Computed values

harmonic transition-state theory on optB88-vdW//rev-vdW-DF2 gives the reaction O2* → 2 O* on Rh(211) precovered with 16.9 O per nm² (1.07 nm² cell) (remark: the same calculation in rev-vdW-DF2 missed its lab check on clean surfaces' barriers; the layer has a lower arrangement that the search missed; the surface itself rearranges; may include a further rebuilding of the surface; the layer is metastable; any barrier to entering the layer is left out) a log₁₀ of the reaction probability per gas-surface collision at 300 °C, without blocking by the layer of 0.0.